[PET-OMat-S (machine-learned potential)] Co2Cu3 [R-3m], +0.5% biaxial strain in the (0001) plane: cell volume per atom = 11.5 A^3/atom
[SevenNet-0 (machine-learned potential)] monoclinic Mg2CdCaSe4 [Cm, no. 8]: formation energy per atom = -1.21 eV atom⁻¹